DFT results

When BaSrPtAu [P3m1] is calculated with r2SCAN, the magnitude of e²qQ/h at the Sr site is 50.5 MHz and the highest nuclear quadrupole resonance frequency of strontium is 8.41 MHz.

We ran r2SCAN on the lanthanum scandium titanium sulfide La₂ScTiS₆ [P2₁/c, no. 14] and found that its magnitude of e²qQ/h at the Sc site is 7.10 MHz, its highest nuclear quadrupole resonance frequency of scandium is 1.50 MHz, its zz component of the Ti electric-field-gradient tensor in its principal axis system is 5.35 ×10²¹ V/m², its EFG asymmetry parameter η at the Ti site is 0.64, its magnitude of e²qQ/h at the Ti site is 32.0 MHz and its highest nuclear quadrupole resonance frequency of titanium is 6.55 MHz.

When MgNiVO(PO4)2 [Pnma] is calculated with r2SCAN+U, the magnitude of e²qQ/h at the Ni site is 13.4 MHz, the highest nuclear quadrupole resonance frequency of nickel is 7.32 MHz, the zz component of the V electric-field-gradient tensor in its principal axis system is 3.33 ×10²¹ V/m², the EFG asymmetry parameter η at the V site is 0.33, the magnitude of e²qQ/h at the V site is 4.19 MHz and the highest nuclear quadrupole resonance frequency of vanadium is 0.889 MHz.

When CoPtZn₂ intermetallic [P4/mmm, no. 123] is calculated with r2SCAN, the magnitude of e²qQ/h at the Zn site is 8.11 MHz and the highest nuclear quadrupole resonance frequency of zinc is 2.24 MHz.

We ran r2SCAN+rVV10 on Sr₃Na₃Sb₂P [P6̄2m, no. 189] and found that its magnitude of e²qQ/h at the Sr site is 27.0 MHz, its highest nuclear quadrupole resonance frequency of strontium is 4.49 MHz, its zz component of the Sb electric-field-gradient tensor in its principal axis system is -3.07 ×10²¹ V/m², its EFG asymmetry parameter η at the Sb site is 0.00, its magnitude of e²qQ/h at the Sb site is 40.3 MHz and its highest nuclear quadrupole resonance frequency of antimony is 12.1 MHz.

We ran r2SCAN on the rubidium potassium ruthenium oxide Rb₂KRuO₄ [C2, no. 5] and found that its magnitude of e²qQ/h at the Ru site is 22.1 MHz and its highest nuclear quadrupole resonance frequency of ruthenium is 5.90 MHz.

When Fe₅Hf₂GeB₂ [P4/mbm, no. 127] is calculated with r2SCAN, the magnitude of e²qQ/h at the Ge site is 21.4 MHz, the highest nuclear quadrupole resonance frequency of germanium is 3.36 MHz, the zz component of the B electric-field-gradient tensor in its principal axis system is -0.24 ×10²¹ V/m², the EFG asymmetry parameter η at the B site is 0.24, the magnitude of e²qQ/h at the B site is 0.238 MHz and the highest nuclear quadrupole resonance frequency of boron is 0.120 MHz.

We ran r2SCAN on Cu2HgO4 [I41/a] and found that its magnitude of e²qQ/h at the O site is 6.54 MHz and its highest nuclear quadrupole resonance frequency of oxygen is 1.89 MHz.